DFT results

crystal; space group; case; method; remark; E_surf [J m⁻²]
rhombohedral RbScO2(10-17) surface; R-3m; -; r2SCAN meta-GGA; -; 0.56
orthorhombic SmPtGa(201) surface; Pnma; -; r2SCAN meta-GGA; -; 1.29
hexagonal ErPdIn(11-21) surface; P-62m; -; r2SCAN meta-GGA; -; 1.17
orthorhombic SrCo2Ga3(010) surface; Cmcm; -; r2SCAN meta-GGA; -; 1.31
orthorhombic LiHf2N3(130) surface; Cmcm; -; r2SCAN meta-GGA; -; 1.41
Mg(OH)Cl; P63mc; (10-12) surface; r2SCAN+rVV10; may be polar; 0.68
BeRh2O4; Pnma; (111) surface; r2SCAN meta-GGA; may be polar; 2.01
Mg4CdS5; R3m; (11-23) surface; r2SCAN meta-GGA; may be polar; 0.77
monoclinic bismuth titanium niobate(10-1) surface; P21; -; r2SCAN+rVV10; -; 1.03
hexagonal ZrP; P63/mmc; (10-10) surface; r2SCAN meta-GGA; -; 1.37
rhombohedral RbScPo2(10-14) surface; R-3m; -; r2SCAN meta-GGA; -; 0.22
tetragonal AgAlSnSe4(101) surface; I-4; -; r2SCAN+rVV10; -; 0.56
rhombohedral Mg13Ir3(32-51) surface; R-3c; -; r2SCAN meta-GGA; -; 1.07
orthorhombic SrLuCuSe3(001) surface; Cmcm; -; r2SCAN meta-GGA; -; 0.60
hexagonal AcIr3Zn2(21-32) surface; P6/mmm; -; r2SCAN meta-GGA; -; 1.65
rhombohedral Sm2Ga2Te(01-15) surface; R-3m; -; r2SCAN+rVV10; -; 1.01
SbAs3Te6; Cm; (100) surface; r2SCAN+D4; -; 0.17
monoclinic Y4Ga2O(010) surface; P21/m; -; DFT (PBEsol); -; 1.16
monoclinic SrBiO3(11-3) surface; P21/c; -; r2SCAN+rVV10; -; 0.88
Heusler ScNi2Al(111) surface; -; no spin; DFT (PBEsol); -; 1.93
orthorhombic Pt3Ge2(110) surface; Cmcm; -; r2SCAN meta-GGA; -; 1.01
WGe2; I4/mmm; (101) surface; r2SCAN meta-GGA; -; 1.52
tetragonal In2SnS(001) surface; I-42d; -; r2SCAN+rVV10; -; 0.60
cubic barium peroxide(110) surface; Pa-3; -; r2SCAN meta-GGA; -; 0.23
orthorhombic FeCoSi(100) surface; Pnma; -; r2SCAN meta-GGA; -; 1.73
orthorhombic Sc2BiTe(100) surface; Pbcm; -; r2SCAN meta-GGA; -; 0.77
tetragonal dysprosium niobate(001) surface; I41/a; -; r2SCAN meta-GGA; -; 1.03
tetragonal Mn8Ir(110) surface; I4/mmm; -; r2SCAN meta-GGA; -; 1.85
hexagonal Sr(SH)I(20-21) surface; P63mc; -; r2SCAN+rVV10; -; 0.37
LiSrTa2O6F; Imma; (101) surface; r2SCAN meta-GGA; may be polar; 1.26
monoclinic Sc3Te2Se2(101) surface; C2/m; -; r2SCAN meta-GGA; -; 0.46
tetragonal Cd2SiS4(101) surface; I-42m; -; r2SCAN meta-GGA; -; 0.32